Calculated properties

crystal  symmetry  system  method  remark  result
hydroxylated m-HfO2(-111) (2.3 terminal OH nm⁻², 2.3 bridging OH nm⁻²)  -  reaction O-H* + Si2H6 → O-SiH3* + SiH4 (first ligand exchange), 1.31 nm² surface cell  r²SCAN+rVV10  this method missed its lab check on barriers  transition-state energy above the adsorbed reactants 0.75 eV; energy of the transition state with respect to the infinitely separated reactants 0.01 eV; transition-state energy relative to the adsorbed products 1.67 eV; overall Ea (max. rise from any state to a later state, incl. desorption) 0.75 eV
atomic hydrogen adsorbed on ruthenium (10-15) with CH3 preadsorbed at 7.4 per nm²  -  1.35 nm² surface supercell  rev-vdW-DF2  -  minimum bond length from adsorbed-species hydrogen to surface ruthenium 1.86 angstrom
CH3-covered Al/Ru-terminated RuAl(110)  -  1.01 nm² surface supercell  rev-vdW-DF2  not checked against measurements  E_ads per adsorbate at 10.9 nm⁻² (average, negative = bound) -1.63 eV; E_ads per adsorbate at 11.8 nm⁻² (average, negative = bound) -1.46 eV
a-InZnO (In:Zn = 2:1)  -  O atom (neighbours Zn at 1.98 Å (which has 4 O), Zn at 2.00 Å (4 O), Zn at 2.16 Å (4 O), In at 2.20 Å (5 O); 1.61 Å from the defect) at an O vacancy (charge +2; the missing O was bonded to 1 In and 3 Zn; nearest metals Zn at 1.8 Å, Zn at 2.0 Å, In at 2.7 Å, Zn at 2.7 Å and In at 3.3 Å)  r²SCAN with a full core hole  such values missed their lab check; a learned potential made the glass  O K-edge XANES onset shift (same atom, with defect minus without) 0.43 eV; centre-of-gravity shift of the O K-edge absorption spectrum with respect to the same atom in the defect-free cell -0.29 eV
α-cristobalite SiO2(101) with 4.9 single silanols per nm²  -  reaction O-AlEt2* + H2 → O-AlHEt* + C2H6 (co-reactant's ligand exchange; following O-H* + AlEt3 → O-AlEt2* + C2H6; the grafted Al is bonded to one O and one OH of the surface), 1.63 nm² cell  rev-vdW-DF2//r²SCAN+rVV10  r2SCAN+rVV10 missed its lab check on barriers  transition-state energy above the adsorbed reactants 1.58 eV; energy of the transition state with respect to the infinitely separated reactants 1.51 eV; transition-state energy relative to the adsorbed products 1.37 eV
bare Ta(110)  -  surface Ta atom (bonded to 10 Ta, and to 2 O of the adsorbate; level with the adsorbate-free surface's top heavy atom) beside intact adsorbed hexafluoroacetylacetone (enol), coverage 0.81 per nm²  RPBE ΔSCF on r²SCAN+rVV10 geometries  its lab check passed, but had no case like this  Ta 4f7/2 binding energy (referenced to the Fermi level, calibrated to one measured line) 22.29 eV; Ta 4f7/2 relative binding energy (substrate line set to zero) 0.73 eV
anatase TiO2  I41/amd  Bi on Ti's site, charge 0, spin 1/2, about D2d symmetry, nucleus: O with 3 Ti at 1.93 to 1.95 Å, 4.83 Å from the atom with the most spin, mean of 4 alike  HSE06  this charge is never the stable one  principal component of A(¹⁷O) with the smallest absolute value -0.02 MHz; intermediate-magnitude principal value of the ¹⁷O hyperfine tensor 0.03 MHz; ¹⁷O A-tensor eigenvalue of largest magnitude -3.43 MHz; core-polarization contribution to the ¹⁷O isotropic hyperfine coupling constant 0.86 MHz
beta-Ga2O3  C2/m  Nb_Ga, Ga(oct) site, q = +1, 1 unpaired electron, phonon scattering by free carriers omitted, 1×10^20 cm^-3 defects, T = 300 K, RTA solution of the BTE  r²SCAN + T-matrix and Boltzmann transport  this method missed its lab check on dopants that give free carriers; the defect's scattering is probably a little low; leaves out scattering by the defect's spin or reorientation  cut-off frequency below which phonon modes account for 50% of the lattice heat conduction 2.2 THz; phonon MFP Λ at κ_cum/κL = 50% 83 nm
ZrB2  P6/mmm  F_i, energetically preferred site, F with 3 Zr and 8 B neighbors  r²SCAN  rough, from a coarse k-mesh  trace of the relaxation volume tensor 12.2 Å^3
isolated Au adatom on Rh(111) under 3% biaxial compressive strain  -  -  transition-state theory on r²SCAN+rVV10 with PBEsol's prefactor  not checked against measurements; the slab's magnetism may be an artefact; only a scale, as the barrier is under 3 kT  site-to-site jump frequency per path along the easiest direction at 250 °C 8.2e+10 s⁻¹; site-to-site jump frequency per path along the easiest direction at 400 °C 1.5e+11 s⁻¹
p-OSG (SiCOH) with 2 CH3 per 3 Si (cell composition Si27C18O45H54)  -  reaction Si-O + H2S → Si-SH + H-O of one molecule with one Si-O bond, scission of one 1.63 Å bond chosen for its low-lying transition state, with 3 O and 1 C around the attacked silicon and 2 Si subtending 144° at the leaving oxygen  transition-state theory on r²SCAN+rVV10  not checked against measurements; the glass is a bond-switching model; rough, as the saddle's unstable mode wasn't resolved; no tunnelling or back reaction  log10 of the pre-exponential factor in s⁻¹ at 900 °C, including the zero-point contribution 10.9
cubic Y2O3  -  Cu_Y, charge -1, spin 1/2, on the Y site with 6 O at a mean 2.28 Å, about C1 symmetry, nucleus: Cu with 4 O at 1.96 to 2.13 Å, part of the defect and with the most spin  r²SCAN on HSE06 geometries  not checked against measurements  ⁶³Cu quadrupole coupling constant CQ 68.2 MHz